DFT results

| formula | symmetry | case | functional | remark | result |
|---|---|---|---|---|---|
| dimerized Si(100) slab (2×1 reconstruction, one terminal H per dimer atom) | - | band of the Si-H stretch of SiH bonded to three Si (the 3rd highest in wavenumber of 3 such; one mode per cell) at the reacting site after the step Si-H* + Ir(acac)3 → Si-Ir(acac)2* + Hacac, supercell cross-section 1.2 nm² | rev-vdW-DF2 | not checked against measurements; the product may have lower forms | IR intensity per cell from the dynamic dipole normal to the surface 12 km/mol |
| Si vacancy near the SiO2/Si0.75Ge0.25(110) interface (Si0.75Ge0.25 strained to Si) | - | depth 8.7 Å in Si0.75Ge0.25 from interface 1, 4 Si nearest neighbours | HISS | one site in one model; one charge is only metastable; a nearby site is lower; a lower state of another sort isn't counted; not converged with the cell's size; the same calculation in HSE06 missed its lab check | ε(+2/+1) − E_VBM, Si0.75Ge0.25 -0.20 eV |
| 4H-SiC | P63mc | Rh_Si, 4H host, defect with net charge +1 on the hexagonal silicon lattice site | r2SCAN + T-matrix | not checked against measurements; the defect's scattering is probably a little low; a charged defect's resonance can depend on the cell's size | lowest resonant phonon-scattering frequency, sharp or broad, from the scattering phase shifts 4.5 THz |
| gallium zinc oxide (amorphous, 5 Ga per 1 Zn) | - | Ga atom (bonded to 5 O at 1.87 to 2.04 Å) (the lower in coupling of 2 such), defect-free, melt-quenched sample 7 | LAK on r2SCAN geometries | such values missed their lab check; a learned potential made the glass | ⁷¹Ga quadrupolar coupling constant C_Q -18.0 MHz |
| bixbyite In2O3 | Ia-3 | Au on In's site, S6-symmetric In site, neutral, 1e20 defects/cm³ | r2SCAN + T-matrix and Boltzmann transport | this method missed its lab check | average defect scattering rate of 0.5 THz phonons from the force-constant difference alone 0.029 ns⁻¹; average defect scattering rate of 1 THz phonons from the force-constant difference alone 0.38 ns⁻¹; average defect scattering rate of 1.5 THz phonons from the force-constant difference alone 1.7 ns⁻¹; average defect scattering rate of 2 THz phonons from the force-constant difference alone 5.3 ns⁻¹; average defect scattering rate of 3 THz phonons from the force-constant difference alone 27 ns⁻¹; average defect scattering rate of 4 THz phonons from the force-constant difference alone 45 ns⁻¹ |
| reaction Co(iPr-dad)2(g) + 3/2 Al(CH3)2Cl(g) → CoAl(s) + 1/2 AlCl3(g) + 13/6 CH3CHCH2(g) + 5/2 C2H4(g) + 4 HCN(g) + 7/2 CH4(g) | - | iPr-dad: 1,4-diisopropyl-1,4-diazabutadiene | rev-vdW-DF2 | this method missed its lab check, putting depositions too far uphill | ΔE_rxn (electronic) 5.91 eV; thermodynamic driving force as ΔG of reaction at 200 °C, each gas at 1 bar -2.31 eV; thermodynamic driving force as ΔG of reaction at 300 °C, each gas at 1 bar -3.85 eV; thermodynamic driving force as ΔG of reaction at 400 °C, each gas at 1 bar -5.37 eV |
| pristine β-Si3N4(0001) | - | N atom (in C10H29N5Ta; bonded to 2 C and Ta; N-C 1.45 to 1.46 Å, N-Ta 1.99 Å) of reacted Ta(NMe2)5 (split into C8H23N4Ta (on N and Si), H (on N) and C2H6N (on Si)), adsorbed at a surface density of 0.67 × 10¹⁴ per cm² | HSE06 ΔSCF on r2SCAN+rVV10 geometries | not checked against measurements; the surface is metastable, as it has a lower form; other products may be lower | nitrogen 1s core-level binding-energy shift relative to N bonded to 2 C and Ta in gaseous Ta[N(CH3)2]5, mean of 5 atoms of this kind 1.55 eV |
| amorphous In-Ga-Zn-O (In:Ga:Zn = 2:1:3) | - | Ga atom (bonded to 4 O; 3.82 Å from the defect) at an O vacancy holding one H (charge +1; as H on metal; the missing O was bonded to 1 In and 2 Zn; nearest metals Zn at 1.8 Å, In at 2.0 Å, Zn at 2.6 Å, Zn at 3.4 Å and Zn at 3.4 Å) | r2SCAN | such values missed their lab check; a learned potential made the glass | ⁷¹Ga quadrupolar coupling constant C_Q -11.8 MHz; quadrupolar asymmetry parameter ηQ 0.60 |
| Ni2Si | Pnma | Ti_Si | r2SCAN | - | Ti Bader charge 1.42 e; local magnetic moment on Ti 0 μB; trace of the relaxation volume tensor 4.2 Å³; closest Ti-Ni contact 2.38 angstrom; closest Ti-Si contact 2.96 angstrom |
| dissociation of adsorbed Al(C2H5)2F into Al(C2H5)2* and F* on Al-terminated NiAl(100) | - | - | harmonic transition-state theory on r2SCAN+rVV10//rev-vdW-DF2 | the same calculation in rev-vdW-DF2 missed its lab check on barriers | log10 of the forward rate constant in s⁻¹ at 200 °C 7.7; log10 of the forward rate constant in s⁻¹ at 300 °C 8.7; log10 of the forward rate constant in s⁻¹ at 400 °C 9.3; log10 of the site-normalized backward rate constant in s⁻¹ at unit coverages, 300 °C 7.1; log₁₀ of the surface reaction probability per collision from the gas phase at 300 °C 0.0 |
| gas-phase ion-pair formation e⁻ + Ge(NH2)(dmamp) → Ge(NH2)⁻ + dmamp⁺ (rearranged) + e⁻ | - | dmamp: 1-dimethylamino-2-methyl-2-propoxo | B2GP-PLYP-D3(BJ)//ωB97X-D3(BJ) | not checked against measurements | thermodynamic threshold energy at 0 K 8.69 eV |
| wurtzite AlN | P63mc | Zn on Al's site next to Zr on Al's site, charge +1, spin 1/2, about Cs symmetry, nucleus: N with 3 Al at 1.85 to 1.88 Å and 1 Zn at 1.96 Å, 3.3 Å from the atom with the most spin, mean of 2 alike | DD-PBE0 on HSE06 geometries | - | isotropic ¹⁴N hfcc 2.16 MHz; ¹⁴N anisotropic hyperfine constant b (A∥ = a + 2b) 3.02 MHz; e²Qq/h (¹⁴N) 1.06 MHz; spin density integrated over the atom's Voronoi cell 0.056 electrons |
| one Pb atom on free-standing graphene with a divacancy whose 4 rim atoms are replaced by O | - | - | RPBE on r2SCAN+rVV10 geometries | not checked against measurements; the highest hop lies on one face, not in the crossing | barrier to cross the sheet from its landing position 1.84 eV |
| F adsorbed on the Si-terminated (112) surface of tetragonal WSi2 with 4.8 preadsorbed Cl atoms per nm² | - | cell cross-section 1.24 nm^2 | rev-vdW-DF2 | the surface itself rearranges; the layer rearranges into a higher form than its reference, and a lower one may exist | d(F_ads–Si_surf), shortest 1.60 angstrom |
| GaF3(01-12), fivefold site | - | reaction Ga(NH2)* + F* + NH3(g) → Ga(NH2)2* + HF(g) at a top Ga atom (originally bonded to 5 F), 2.01 nm^2 surface supercell | HSE06-D3(BJ)//r2SCAN+rVV10 | not checked against measurements; a state may be metastable | energy of reaction for ligand uptake 0.10 eV |
| indium zinc oxide (amorphous, 1 In per 1 Zn) | - | O atom (bonded to 3 In and 1 Zn at 1.95 to 2.21 Å), defect-free, melt-quenched sample 6 | r2SCAN with semicore states | such values missed their lab check; a learned potential made the glass | ¹⁷O quadrupolar coupling constant C_Q 1.82 MHz |
| α-AlF3(01-12) with one added AlF3 unit | - | reaction Al(N2H4)* + 3 F* → AlF3(N2H4)(g) at the added Al atom (originally bonded to 5 F), 1.92 nm² cell | RPBE//r2SCAN+rVV10 | not checked against measurements; a state may be metastable | etch product desorption energy 1.51 eV |
| IrSi | Pnma | free-standing [010] nanowire (d = 1.05 nm), wire stoichiometry Ir10Si10, 20 atoms in the 1D unit cell | r2SCAN | this method missed its lab check on elements' work functions; magnetic here, unlike the bulk, perhaps spuriously | electron work function 4.70 eV |
| α-cristobalite SiO2(101) with 4.9 single silanols per nm² | - | reaction O-SiH2(NMe2)* + H2O → O-SiH2(OH)* + HNMe2 (co-reactant's ligand exchange; following O-H* + SiH2(NMe2)2 → O-SiH2(NMe2)* + HNMe2; the grafted Si is bonded to one O of the surface), 1.63 nm² cell | HSE06-D3(BJ)//r2SCAN+rVV10 | r2SCAN+rVV10 missed its lab check on barriers | forward barrier from the adsorbed state 0.69 eV; transition-state energy relative to the separated reactants -0.01 eV; reverse activation energy relative to the adsorbed products 0.69 eV; effective barrier with desorption included (largest climb from any state to a later one along the reaction path) 0.69 eV |
| antipolar orthorhombic (Pbca) ZrO2 with Al on 12.5% of the cation sites and compensating vacancies on 3.12% of the O sites, with the dopants filling adjacent cation planes in turn, normal to the polar phase's a axis | - | unstrained Zr28Al4O62 supercell | r2SCAN+rVV10 | not checked against measurements | shortest lattice parameter of the pseudocubic cell 5.020 angstrom; pseudocubic lattice parameter bpc, with apc ≤ bpc ≤ cpc 5.064 angstrom; largest pseudocubic lattice parameter 5.184 angstrom |
| indium zinc oxide (amorphous, 1 In per 2 Zn) | - | O atom (bonded to 2 In and 2 Zn; 3.62 Å from the defect) at an O vacancy holding one H (charge -1; as H on metal; the missing O was bonded to 3 In and 2 Zn; nearest metals In at 1.8 Å, Zn at 2.1 Å, In at 2.3 Å, In at 2.8 Å and Zn at 2.9 Å) | r2SCAN | such values missed their lab check; a learned potential made the glass; it may ionize in a larger cell; metals trap two of the electrons, and in HSE06 such forms are almost never as stable as charge +1 | ¹⁷O quadrupolar coupling constant C_Q 1.36 MHz; quadrupolar asymmetry parameter ηQ 0.20 |
| polar Pca2₁ phase of ZrO2 with 12.5 cat.% Y and 6.25 cat.% W | - | 0 GPa, Zr26Y4W2O64 quasirandom supercell, single configuration | r2SCAN | not checked against measurements | theoretical electronic band gap (counting any defect levels) 2.9 eV |
| HfC | Fm-3m | Ag solute, rich limits from the elemental reference phases or the onset of spontaneous vacancy formation, neglecting secondary compound phases | PBEsol on r2SCAN geometries | not checked against measurements | activation energy for interstitial diffusion at equilibrium under Hf-rich conditions, referenced to the most stable site 7.10 eV; activation energy for interstitial diffusion at equilibrium under C-rich conditions, referenced to the most stable site 5.88 eV |
| A-La2O3 | - | O_i, N↑ − N↓ equivalent to 1 μB at q = +1 and 0 μB at q = 0 | DD-r2SCAN | one charge is never the lowest (negative U) | total mass-weighted distortion ΔQ (+1/0) 3.71 amu^½ Å; largest atomic displacement between the +1 and 0 charge states 0.18 angstrom |
| TiC | Fm-3m | cleavage fracture on (211) planes, split-plane cleavage, with C as the outermost species on one fracture face and Ti on the other | r2SCAN+rVV10 on r2SCAN geometries | not checked against measurements; r2SCAN probably overstates the clean faces' magnetism; this cut was chosen for its relaxed work, and a flat one may break fewer bonds | ideal work of separation W_sep to create two unrelaxed surfaces 10.87 J m-2; ideal cleavage strength (rigid separation, estimated at the opening where the r2SCAN stress peaks) 65.4 GPa |
| anatase TiO2 | - | Y_Ti–N_O center, charge -1, spin 1/2, about C2v symmetry, nucleus: Ti with 5 O at 1.92 to 1.99 Å and 1 N at 1.97 Å, 1.97 Å from the atom with the most spin, mean of 2 alike | HSE06 | this charge is never the stable one | p-orbital spin population in the atom's PAW sphere -0.002 electrons; d-orbital spin population in the atom's PAW sphere -0.025 electrons |
| entrance-channel complex of the gas-phase RhH2Cl + AlH3 → RhH3 + AlH2Cl exchange reaction | - | 2S+1 = 1 | ωB97X-D3(BJ) | - | d(Al–Cl) for the bond formed by the reaction 4.45 angstrom; bond order (Mayer) of the Al–Cl bond formed on going from reactants to products 0.04 |
| initially clean Au(100) after adsorption of 8.9 F atoms per nm² | - | removal of one surface atom as AuF3(g), 1.34 nm^2 surface supercell | RPBE//r2SCAN+rVV10 | not checked against measurements; a rebuilt layer, which a real surface needn't reach; an upper bound | minimum removal energy over the sites sampled, any ligands coming from the surface 1.60 eV |
| amorphous In-Ga-Zn-O (In:Ga:Zn = 3:2:1) | - | O atom (bonded to 2 In, 1 Ga and 1 Zn; 3.73 Å from the defect) at an O vacancy holding two H (charge 0; as two H on metals; the missing O was bonded to 2 In and 2 Ga; nearest metals Ga at 1.6 Å, Ga at 1.9 Å, In at 2.9 Å, In at 3.4 Å and In at 3.5 Å) | r2SCAN | not checked against measurements; a learned potential made the glass; includes a lasting rearrangement of the glass; with the core hole its sign may differ | initial-state O 1s core-level binding energy shift relative to the O average in the defect-free film 0.76 eV; initial-state O 1s core-level binding energy shift relative to the same atom in the defect-free structure 0.64 eV |
| amorphous In-Ga oxide (In:Ga = 2:1) | - | O atom (bonded to 2 In and 1 Ga at 1.82 to 2.06 Å), defect-free, quenched sample 7 | LAK on r2SCAN geometries | such values missed their lab check; a learned potential made the glass | ¹⁷O quadrupolar coupling constant C_Q 4.50 MHz |
| RuAl(110) with 9.0 fluorine atoms per square nanometre on the terrace | - | etch step *RuF3 + *F → RuF4(g) (the Ru is an adatom, and takes F from the terrace), 1.00 nm^2 surface supercell | RPBE//r2SCAN+rVV10 | not checked against measurements; its electronic state is in doubt; other bonds change too; r2SCAN+rVV10's magnetism here may be an artefact; the open-shell product is less sure | E_des of the product from its lowest-energy adsorbed state found 2.09 eV |
| splitting in aqueous solution, by the F⁻ anion with the NH4⁺ cation, of the Si–N bond in the Si(NHSiH3)F2-NHSiH3 cluster used to model silicon nitride | - | with 3 extra water molecules treated explicitly, 1 mol L⁻¹ preassembled etchant, via an associative pathway | ωB97M-V/C-PCM//B3LYP-D4 | this method missed its lab check; the change with temperature is unreliable; a lower path may exist; ωB97M-V's Si-N barriers are far below those from measured etch rates | log10(k_Eyring/s⁻¹) per bond at 80 °C with 1 mol/L pre-associated etchant 5.2 |